gas-phase reaction AlH2Me → AlH + CH4 by ωB97M-V//PBE0-D3(BJ) (remark: not checked against measurements) => Gibbs energy of reaction at 700 K and 1 bar 36 kJ/mol
the gas-phase reaction MnCp(CO)2(CNMe) → MnCp(CO)(CNMe) + CO, CNMe: methyl isocyanide by ωB97M-V//PBE0-D3(BJ) (remark: this method missed its lab check; unsure, as CCSD(T) disagrees) => Gibbs energy of reaction at 700 K and 1 bar 38 kJ/mol